Calculated properties

formula & symmetry & method & remark & result \\
\hline
CdMgS3Zn & P3m1, No. 156 & DFT-PBEsol & - & directionally averaged hole effective mass (harmonic mean) 0.441 mₑ; G_Hill 20.86 GPa; E_Hill 56.50 GPa; C11 97.05 GPa; C12 48.01 GPa \\
AgHgS & Cmcm & DFT-PBEsol & without LO-TO splitting & maximum zone-center phonon frequency (no LO-TO splitting) 307 cm^-1 \\